First-principles data

formula, symmetry, theory, magnetic moment per atom [μB per atom]
CuRuF6, No. 2, r²SCAN, 0.38
Ba2Fe2As2N, No. 12, r²SCAN, 0.00
Tl2ScPaTe4, No. 10, r2SCAN+rVV10, 0.25
Sc10Bi3Sb3, No. 189, r²SCAN, 0.18
C6H14ClGdN10O7, No. 2, r2SCAN+rVV10, 0.18
La2CoRhO6, No. 14, r2SCAN+U, 0.40
MnPd4Bi, C2/m, r²SCAN, 0.00
Na3Bi2NpTe6, C2/m, r2SCAN+rVV10, 0.00
Fe2HfIn, Pmma, r²SCAN, 0.00
Hf2ZrMn, No. 123, r²SCAN, 0.00
Ti3InN, No. 65, r²SCAN, 0.07
RbFe2I8, No. 12, r2SCAN+U+rVV10, 0.00
LaNiZr2N4, No. 63, r²SCAN, 0.12
In2CrPuO8, No. 65, r2SCAN+U, 0.33
GdY2PdPt2In3, No. 38, r²SCAN, 0.00
NaPb2VF8, P-1, r2SCAN+U, 0.00
La4InSb2, No. 122, r2SCAN+rVV10, 0.09
FrWCl6, C2/c, r2SCAN+U+rVV10, 0.00
CrCo5P, No. 123, r²SCAN, 0.27
Rb2MnSnCl6, Fm-3m, r2SCAN+U+rVV10, 0.00
BaScP, No. 129, r2SCAN+rVV10, 0.03
MnVO3, No. 63, r2SCAN+U, 1.20
Cu3MnSe4, No. 121, r²SCAN, 0.27
Ti2VSb, No. 131, r²SCAN, 0.00